TlTbP2Se6 (P21, monoclinic) by r2SCAN+rVV10 → compression modulus 30 GPa
Fe4Ir15Pd (P4/mmm, tetragonal) by r2SCAN meta-GGA → modulus of the Fe atomic spin moment with SO coupling 3.19 μB